Calculated properties

Formula  Space group  System  Functional  Remark  Result
BeZnS2  P-4m2  +3% biaxial strain in the (001) plane, other dimensions held  DFT-r2SCAN  -  avg. NN distance rNN 2.230 angstrom; distance from zinc to the closest atom in its first coordination shell 2.347 angstrom; longest Zn–neighbour distance in the first coordination sphere 2.347 angstrom
YIn₂ScN₄  Pm, no. 6  -  DFT-HSE06  -  cell volume per atom 15.7 A^3/atom
Mo₂Cr₃Fe  R3̄m, no. 166  +3% uniaxial strain along [11-20], other dimensions held  DFT-r2SCAN  -  avg. NN distance rNN 2.505 angstrom; distance from molybdenum to the closest atom in its first coordination shell 2.767 angstrom; longest Mo–neighbour distance in the first coordination sphere 2.958 angstrom
Ca₃Al₂Te₆  R3, no. 146  -1% biaxial strain in the (0001) plane  DFT-PBEsol  doubtful  average high-frequency dielectric constant 7.369; orientationally averaged refractive index in the long-wavelength limit 2.715